With MACE-MPA-0 (machine-learned potential), we obtain for scheelite-type HfGeO4 a formation energy of -2.8 eV per atom. With DFT (LDA), we obtain for a 2D slab of CaMg2I6 (#12) (1 layer) (remark: doubtful: it includes the strain energy of another functional's geometry) a formation energy of -1.6 eV per atom. Calculations on Sr2TiNbO6 (#225) with DFT-PBEsol yield a formation energy of -3.1 eV per atom. With MACE-MPA-0 (machine-learned potential), we obtain for LiY3S3TeSe (#174) a formation energy of -1.4 eV per atom. With MACE-MPA-0+D3(BJ) (machine-learned potential), we obtain for Hg7S2Te5 (Cm) a formation energy of -0.1 eV per atom. With DFT (r2SCAN), we obtain for chalcopyrite AgInSe2 (#122) a formation energy of -0.5 eV per atom. Experimentally, it has a formation enthalpy of -241.8 kJ/mol. Calculations on Ta3W3Al2 (R32) with SCAN (remark: doubtful: it includes the strain energy of another functional's geometry) yield a formation energy of -0.1 eV per atom. Calculations on W2GeSi3 (#38) with PET-OMAD-S (machine-learned potential) yield a formation energy of -0.3 eV per atom. Calculations on LiBiO3 (#167) with PBEsol+D3 yield a formation energy of -1.2 eV per atom. Calculations on LaScAlGaO6 (#146) with DFT-PBE (remark: doubtful: it includes the strain energy of another functional's geometry) yield a formation energy of -2.9 eV per atom. With DFT-PBEsol, we obtain for MgCo6Si6 (#191) a formation energy of -0.6 eV per atom. With DFT-PBEsol, we obtain for SnSiO4 (#20) a formation energy of -2.1 eV per atom. With DFT-PBE, we obtain for a 2D slab of NbWS4 (#6) (1 layer) (remark: doubtful: it includes the strain energy of another functional's geometry) a formation energy of -1.0 eV per atom. Calculations on Fe3PtPdNi (#38) with DFT-PBEsol yield a formation energy of -0.1 eV per atom. Calculations on Hf4S7O (P1) with DFT-PBE (remark: doubtful: it includes the strain energy of another functional's geometry) yield a formation energy of -1.6 eV per atom. With DFT-PBEsol, we obtain for Cs2Zn2Cl3Br3 (P-6m2) (remark: doubtful: it includes the strain energy of another functional's geometry) a formation energy of -1.5 eV per atom.